DFT results

Formula & Symmetry & Case & Method & Depth of empty surface states below the conduction band minimum [eV] & Isotropic surface stress f (tensile positive) [N/m] \\
\hline
lanthanum zinc titanate (La$_2$ZnTiO$_6$) & P2$_1$/c & (001) face, terminated by a half layer of La$_2$O$_2$ over 2 O, ZnTi, 2 O, La$_2$O$_2$ and 2 O & r²SCAN & 0.23 & 0.5 \\
Ba2CoSi2O7 & C2/c & (110) surface, ending in O over O and Si & r2SCAN+U & 0.58 & 0.7 \\
Ca3N2 & R-3c & (01-12) surface, ending in Ca over N & r²SCAN & 0.14 & 0.6 \\
(101)-oriented SrCuSF surface & P4/nmm & terminated by Sr over CuF & r²SCAN & 0.56 & 0.1 \\
MgSiAsP & Cc & (010) surface, ending in As over Mg & r²SCAN & 0.35 & 1.0 \\
(110)-oriented B$_2$CS surface & I$\bar{4}$2d & terminated by B over CS & r²SCAN & 0.44 & 0.2 \\
(20$\bar{1}$)-oriented Li$_4$Ca$_2$MgSi$_2$N$_6$ surface & C2/m & terminated by Li$_2$Si over 2 N & r²SCAN & 1.45 & 1.4 \\
LiCaGaN2 & P21/c & (102) surface, ending in LiGa over N & r²SCAN & 0.78 & 1.5 \\